Al23 Ta4 (No. 194), on the lattice of V4Al23 / r²SCAN (remark: without LO-TO splitting) / highest Γ-point phonon frequency: 491 cm⁻¹